Simulation summary

r2SCAN-D4//ωB97X-D3(BJ) predicts that the gas-phase dissociation ZnEt(NCO) → Zn(NCO) + C2H5 (remark: not checked against measurements) has a bond dissociation energy at 0 K of 2.84 eV.
r2SCAN meta-GGA predicts that Yb-doped wurtzite AlN with Yb on 33.3% of cation sites (fully relaxed, one Al<sub>32</sub>Yb<sub>16</sub>N<sub>48</sub> SQS, uniform switching through the layered hexagonal (P6_3/mmc) structure) (remark: not checked against measurements) has a switching barrier of 188.9 meV per formula unit, an energy of the reversed state relative to the start, with the dopants left in place of 1.9 meV per formula unit and a spontaneous polarization (half the charge switched along c) of 107.9 μC/cm².
CCSD(T)//ωB97X-D3(BJ) predicts that the gas-phase dissociative ionization e⁻ + WSCl4 → WCl4 + S⁺ + 2 e⁻ (remark: not checked against measurements; some of this molecule's thresholds have a large triples correction) has a thermochemical threshold energy at 0 K of 14.35 eV.
ωB97X-D3(BJ) gives gaseous GaMe(nBu)⁻ (singlet, anion of: butyl(methyl)gallium) a Ga-C distance (center to ligand) of 2.093 Å and a C-Ga-C angle of 95 degrees.
ωB97M-V//r2SCAN+rVV10 gives the reaction O-H* + Mo(cht)(CO)3 → O-Mo(CO)3(cht·H)* (Mo(cht)(CO)3 = tricarbonyl(cycloheptatriene)molybdenum) at a full inhibitor layer of acetic acid (bound by AcOH + OH* → C2H3O2* + H2O; 3.4 per nm²), less one molecule per cell, on OH-terminated amorphous SiO<sub>2</sub> (4.1 OH nm⁻²) (1.45 nm² of surface per supercell) (remark: not checked against measurements; one patch of a glass that a learned potential made; the slab has a lower form) a transition-state energy (relative to the separated reactants) of 0.65 eV, an activation barrier (from the adsorbed state) of 1.49 eV, a shift of the transition-state energy by the inhibitor (inhibited less uninhibited surface, each at its best site) of 0.62 eV and a reaction energy (from the separated reactants to the adsorbed products) of -0.52 eV.
rev-vdW-DF2 gives the reaction CuCl* → Cu* + Cl* on Al-terminated θ-CuAl2(001) precovered with 3.4 CH3CH(CH2)CH3 per nm² (slab area 1.46 × 10⁻¹⁴ cm² per cell) (remark: this method puts whole depositions too far uphill; the surface itself rearranges) a reaction energy (each species adsorbed separately) of -0.64 eV.
vdW-DF2 gives W(NtBu)2(NMe2)2 adsorbed on bare Mo(110) (coverage 0.65 per nm², reacted: split into WC10H24N3 (on Mo) and C2H6N (on Mo), 1 W-N bond opened) (remark: the same calculation in r2SCAN+rVV10 missed its lab check; other products may be lower) a reactive adsorption energy from the gas (negative if exothermic) of -3.00 eV.
rev-vdW-DF2 gives splitting of chemisorbed CHNH into adsorbed CNH and a hydrogen adatom on Al-terminated RuAl(100) (remark: this method missed its lab check) an activation barrier from the adsorbed reactant of 1.02 eV.
r2SCAN meta-GGA predicts that Ru_i in amorphous Zn<sub>2</sub>SiO<sub>4</sub> (charge state 0, averaged over cells) (remark: a learned potential made the glass) has a Bader charge of Ru (at the start of migration) of 0.52 e, a net spin moment (at the start of migration) of 0 μB, a distance from Ru to its nearest atom (at the start of migration) of 2.06 Å and a strain energy of the glass (at the start of migration) of 2.83 eV.
PBE0-D3(BJ)//ωB97X-D3(BJ) predicts that e + SiH<sub>2</sub>I → H + SiHI+ + 2e (dissociative ionization, gas phase) (remark: not checked against measurements) has a thermochemical threshold energy at 0 K of 11.21 eV.
a collision-limit estimate on r2SCAN-D4//PBE0-D3(BJ) gives the gas-phase reaction NbF5(NMe3) → NbF5 + NMe3 (remark: not checked against measurements) a log10 of an upper bound on the high-pressure rate constant in s⁻¹ (200 °C) of 5.0, a log10 of an upper bound on the high-pressure rate constant in s⁻¹ (300 °C) of 7.2 and a log10 of an upper bound on the high-pressure rate constant in s⁻¹ (400 °C) of 8.8.
r2SCAN+rVV10 gives a single C atom adsorbed on Ag(111) (remark: not checked against measurements) an adsorption energy from the free atom (negative if bound) of -3.055 eV.